wurtzite ZnO in P63mc, C on O's site, neutral, 2 unpaired electrons by HSE (remark: from a small supercell, whose images affect the defect strongly) -> distance from C to Zn (the 2 nearest Zn) 2.02 Å, stretching force constant between C and Zn (the 2 nearest Zn) 4.6 eV/Å², distance from C to Zn (the 3rd nearest Zn) 2.04 Å, stretching force constant between C and Zn (the 3rd nearest Zn) 4.1 eV/Å², distance from C to Zn (the 4th nearest Zn) 2.04 Å, stretching force constant between C and Zn (the 4th nearest Zn) 3.6 eV/Å²